{"compound": "Ac3GeS2", "space_group": "Immm", "method": "r²SCAN", "net magnetic moment μ [μ_B/atom]": 0.0}
{"compound": "Y3Ge5Br", "space_group": "Pmmn", "method": "PBEsol", "net magnetic moment μ [μ_B/atom]": 0.0}
{"compound": "GaZn3RbS5", "space_group": "C2", "method": "r²SCAN", "net magnetic moment μ [μ_B/atom]": 0.0}
{"compound": "Mg2CuBS4", "space_group": "Pmn21", "method": "r²SCAN", "net magnetic moment μ [μ_B/atom]": 0.0}